First-principles data

r2SCAN+rVV10 run on tetragonal (P42/nmc) phase of Hf₀.₅Zr₀.₅O₂ doped with Cr on 12.5% of cation sites, with 3.12% of the O sites vacant for charge compensation, stress-free, one quasi-random Hf14Zr14Cr4O62 cell (remark: the tetragonal cell is distorted, and is tetragonal only on average) finished: effective CN of Cr = 5.6, mean bond length at Cr sites = 1.995 Å, effective CN of Hf = 6.6, mean bond length at Hf sites = 2.130 Å, effective CN of Zr = 6.7, mean bond length at Zr sites = 2.145 Å
harmonic transition-state theory on rev-vdW-DF2 run on Al(CH₃)₂Br* dissociation to Al(CH₃)₂* + Br* at the (111) surface of molybdenum (remark: this method missed its lab check on barriers) finished: log₁₀ of the forward rate constant k_f (s⁻¹) at 200 °C = 10.3, log₁₀ of the forward rate constant k_f (s⁻¹) at 300 °C = 10.6, log₁₀ of the forward rate constant k_f (s⁻¹) at 400 °C = 10.9, log10 k_b (s⁻¹ per site, unit coverages) at 300 °C = 8.1, log10 of the reactive sticking coefficient at 300 °C = 0.0
r2SCAN+rVV10 run on polar o-phase (Pca21) Hf₀.₅Zr₀.₅O₂ (010) film with 6 layers of metal ions and vacuum on both sides, polar axis c, Hf and Zr in alternate planes, with 1 × (O added as a peroxide) on each face per 27 Å² cell (remark: not checked against measurements) finished: mean bond length of oxygen with 2 cation neighbours on the face of higher vacuum level E_vac = 2.03 Å, mean atoms-in-molecules (AIM) charge per O atom bonded to 2 cations at the face whose vacuum level lies higher = -1.25 e, mean bond length of oxygen with 3 cation neighbours on the face of higher vacuum level E_vac = 2.12 Å, mean atoms-in-molecules (AIM) charge per O atom bonded to 3 cations at the face whose vacuum level lies higher = -1.32 e, mean bond length of oxygen with 4 cation neighbours on the face of higher vacuum level E_vac = 2.21 Å, mean atoms-in-molecules (AIM) charge per O atom bonded to 4 cations at the face whose vacuum level lies higher = -1.34 e
RPBE + transition-state theory with a kT/h prefactor run on Si dangling bond with two C back-bonds and one N back-bond near the nitridated SiO₂/4H-SiC(11-20) interface, 0.6 Å into the 4H-SiC from interface 1, total charge 0, reaction: Si-H → H in one of that atom's back bonds (remark: one path at one site in one model; the bonds that change differ from those named; the same calculation in HSE06 missed its lab check) finished: log10(k_f/s⁻¹) with zero-point energy correction at 125 °C = -24.9, log10(k_f/s⁻¹) with zero-point energy correction at 400 °C = -9.2, log10 k_r (s⁻¹, ZPE-corrected, T = 125 °C) = 7.6, log10 k_r (s⁻¹, ZPE-corrected, T = 400 °C) = 10.0
harmonic transition-state theory on rev-vdW-DF2 run on TaF₅* + AlH₃* -> AlH₃F* + TaF₄* on Al-terminated Al₃Ta (110) (remark: this method missed its lab check on barriers) finished: log10 of the forward rate constant in s⁻¹ at 200 °C, per site at unit coverages = 9.2, log10 of the forward rate constant in s⁻¹ at 300 °C, per site at unit coverages = 9.9, log10 of the forward rate constant in s⁻¹ at 400 °C, per site at unit coverages = 10.5, log10 k_b (s⁻¹ per site, unit coverages) at 300 °C = 8.0
harmonic transition-state theory on rev-vdW-DF2 run on the reaction CH3CHCHC(CH3)O* → CH3CCHC(CH3)O* + H* on Al/Rh-terminated RhAl(110) (remark: this method missed its lab check on barriers) finished: log₁₀ of the forward rate constant k_f (s⁻¹) at 200 °C = 5.9, log₁₀ of the forward rate constant k_f (s⁻¹) at 300 °C = 7.3, log₁₀ of the forward rate constant k_f (s⁻¹) at 400 °C = 8.2, log10 k_b (s⁻¹ per site, unit coverages) at 300 °C = 8.0, log10 of the reactive sticking coefficient at 300 °C = 0.0
PBE0-D3(BJ)/SMD//B3LYP-D4 run on the aqueous reaction CH3C(O)OOH + Si(OH)3(SiH2OH) → CH3COOH + Si(OH)3(OSiH2OH), undissociated molecules at 1 mol/L in pure water, no explicit solvent (remark: checked against only a few measurements) finished: reaction free energy at 25 °C = -558.0 kJ/mol
LAK on r2SCAN geometries run on non-crystalline In–Ga–Zn oxide with [In]:[Ga]:[Zn] = 2:1:2, H atom (neighbours Zn at 1.61 Å (which has 3 O), In at 2.17 Å (5 O); nearest O at 2.56 and 2.88 Å) at an O vacancy holding two H (charge +2; as one H on metal and a hydroxyl; the missing O was bonded to 2 In, 1 Ga and 1 Zn; nearest metals Zn at 1.9 Å, In at 2.2 Å, Ga at 2.4 Å, In at 2.6 Å and Zn at 3.2 Å) (remark: such values missed their lab check, which had only other elements; a learned potential made the glass) finished: ²H quadrupole coupling C_Q (eQV_zz/h) = 0.065 MHz, electric field gradient asymmetry parameter = 0.10